When Rb2Ba3Cu2Sb2S10 in C2/m (at 300 K) is calculated with r²SCAN+rVV10, the median free path ℓ of the phonons that carry heat is 13 nm, the median group velocity of heat-carrying phonons is 1.8 km/s and the median phonon lifetime (heat-carrying modes) is 6.9 ps.
When AlZn2AsO6 in C2/c, No. 15 (at a temperature of 600 K) is calculated with DFT-r2SCAN, the lattice thermal conductivity κL of an individual 100 nm crystallite along the a axis is 2.6 W m⁻¹ K⁻¹, the κL ∥ b (within one 100 nm grain) is 3.7 W m⁻¹ K⁻¹ and the c-axis κph within one 100 nm crystallite is 4.7 W m⁻¹ K⁻¹.